Computed values

Cr$_{2}$IrAl$_{2}$B$_{2}$ [Cmmm] by DFT (r2SCAN) => bare conduction-electron plasma energy E$_{p}$ 3.69 eV, lowest of the three principal unscreened plasma energies 1.58 eV, lowest bulk plasmon energy 23.50 eV, absorptance averaged over the solar spectrum in the opaque limit 50 %, luminous transmittance of a 10 nm thick film 24 %, hyperbolic bandwidth 0.39 eV
V$_{8}$Fe [I4/mmm] by DFT (r2SCAN) => bare conduction-electron plasma energy E$_{p}$ 5.41 eV, lowest of the three principal unscreened plasma energies 4.79 eV, lowest bulk plasmon energy 10.56 eV, Q$_{LSP}$ (−ε′/ε″) at 633 nm 0.02, absorptance averaged over the solar spectrum in the opaque limit 36 %, luminous transmittance of a 10 nm thick film 18 %
Sr$_{2}$Pt$_{3}$Al$_{9}$ [Cmcm] by DFT (r2SCAN) => bare conduction-electron plasma energy E$_{p}$ 3.04 eV, lowest of the three principal unscreened plasma energies 2.09 eV, lowest bulk plasmon energy 15.63 eV, absorptance averaged over the solar spectrum in the opaque limit 50 %, luminous transmittance of a 10 nm thick film 15 %, hyperbolic bandwidth 0.00 eV
NpAs$_{2}$ [P4/nmm] by DFT (r2SCAN) => bare conduction-electron plasma energy E$_{p}$ 4.10 eV, lowest of the three principal unscreened plasma energies 1.00 eV, lowest bulk plasmon energy 17.88 eV, absorptance averaged over the solar spectrum in the opaque limit 44 %, luminous transmittance of a 10 nm thick film 28 %, hyperbolic bandwidth 0.02 eV
Y$_{2}$NiCu$_{3}$Al$_{4}$ [P$\bar{4}$m2] by DFT (r2SCAN) => bare conduction-electron plasma energy E$_{p}$ 5.37 eV, lowest of the three principal unscreened plasma energies 4.72 eV, lowest bulk plasmon energy 14.18 eV, Q$_{LSP}$ (−ε′/ε″) at 633 nm 0.97, absorptance averaged over the solar spectrum in the opaque limit 34 %, luminous transmittance of a 10 nm thick film 45 %
BaYAu [P4/nmm] by DFT (r2SCAN) => bare conduction-electron plasma energy E$_{p}$ 2.90 eV, lowest of the three principal unscreened plasma energies 2.79 eV, lowest bulk plasmon energy 5.81 eV, Q$_{LSP}$ (−ε′/ε″) at 633 nm 0.29, absorptance averaged over the solar spectrum in the opaque limit 48 %, luminous transmittance of a 10 nm thick film 37 %
SrCu$_{2}$In$_{5}$ [Immm] by DFT (r2SCAN) => bare conduction-electron plasma energy E$_{p}$ 4.99 eV, lowest of the three principal unscreened plasma energies 4.33 eV, lowest bulk plasmon energy 11.46 eV, Q$_{LSP}$ (−ε′/ε″) at 633 nm 0.64, absorptance averaged over the solar spectrum in the opaque limit 30 %, luminous transmittance of a 10 nm thick film 16 %
Y$_{2}$GaAlC [P4/mmm] by DFT (r2SCAN) => bare conduction-electron plasma energy E$_{p}$ 3.14 eV, lowest bulk plasmon energy 14.60 eV, Q$_{LSP}$ (−ε′/ε″) at 633 nm 0.14, absorptance averaged over the solar spectrum in the opaque limit 44 %, luminous transmittance of a 10 nm thick film 22 %, hyperbolic bandwidth 0.00 eV
Ca2RhGe [Amm2] by DFT (r2SCAN) => bare conduction-electron plasma energy E$_{p}$ 3.53 eV, lowest of the three principal unscreened plasma energies 1.65 eV, lowest bulk plasmon energy 7.87 eV, Q$_{LSP}$ (−ε′/ε″) at 633 nm 0.38, absorptance averaged over the solar spectrum in the opaque limit 46 %, luminous transmittance of a 10 nm thick film 33 %
Ba$_{2}$Au$_{3}$ZnGe$_{4}$ [P$\bar{4}$m2] by DFT (r2SCAN) => bare conduction-electron plasma energy E$_{p}$ 4.49 eV, lowest of the three principal unscreened plasma energies 2.82 eV, lowest bulk plasmon energy 12.06 eV, Q$_{LSP}$ (−ε′/ε″) at 633 nm 0.17, absorptance averaged over the solar spectrum in the opaque limit 42 %, luminous transmittance of a 10 nm thick film 34 %
La$_{5}$SbSe$_{4}$ [I4/mmm] by r²SCAN+rVV10 => bare conduction-electron plasma energy E$_{p}$ 4.41 eV, lowest of the three principal unscreened plasma energies 4.13 eV, lowest bulk plasmon energy 11.34 eV, absorptance averaged over the solar spectrum in the opaque limit 54 %, luminous transmittance of a 10 nm thick film 64 %, hyperbolic bandwidth 0.00 eV
Zr$_{3}$Rh$_{2}$Pd [P4/mmm] by DFT (r2SCAN) => bare conduction-electron plasma energy E$_{p}$ 5.62 eV, lowest of the three principal unscreened plasma energies 4.36 eV, lowest bulk plasmon energy 11.42 eV, Q$_{LSP}$ (−ε′/ε″) at 633 nm 0.67, absorptance averaged over the solar spectrum in the opaque limit 37 %, luminous transmittance of a 10 nm thick film 47 %
CoPd$_{6}$Cu [P4/mmm] by DFT (r2SCAN) => bare conduction-electron plasma energy E$_{p}$ 6.05 eV, lowest of the three principal unscreened plasma energies 5.65 eV, lowest bulk plasmon energy 7.70 eV, Q$_{LSP}$ (−ε′/ε″) at 633 nm 0.74, absorptance averaged over the solar spectrum in the opaque limit 28 %, luminous transmittance of a 10 nm thick film 22 %
Sr$_{3}$LaAg$_{4}$ [P4/mmm] by DFT (r2SCAN) => bare conduction-electron plasma energy E$_{p}$ 4.28 eV, lowest of the three principal unscreened plasma energies 3.83 eV, lowest bulk plasmon energy 10.23 eV, Q$_{LSP}$ (−ε′/ε″) at 633 nm 0.20, absorptance averaged over the solar spectrum in the opaque limit 40 %, luminous transmittance of a 10 nm thick film 45 %
ScAlSi2 [I-4m2] by DFT (r2SCAN) => bare conduction-electron plasma energy E$_{p}$ 4.20 eV, lowest of the three principal unscreened plasma energies 3.98 eV, lowest bulk plasmon energy 17.37 eV, absorptance averaged over the solar spectrum in the opaque limit 37 %, luminous transmittance of a 10 nm thick film 11 %, hyperbolic bandwidth 0.00 eV
Mg$_{4}$Zn$_{3}$ [P6/mmm] by DFT (r2SCAN) => bare conduction-electron plasma energy E$_{p}$ 6.72 eV, lowest bulk plasmon energy 11.67 eV, Q$_{LSP}$ (−ε′/ε″) at 633 nm 1.5, absorptance averaged over the solar spectrum in the opaque limit 16 %, luminous transmittance of a 10 nm thick film 15 %, hyperbolic bandwidth 0.00 eV